r2SCAN gives PrPtP (P6_3/mmc) (remark: 4f levels left out) a theoretical energy band gap of 0.00 eV.
r2SCAN predicts that Sr3O(CO4) (Pnma) (ISPIN = 1) has a theoretical energy band gap of 5.01 eV.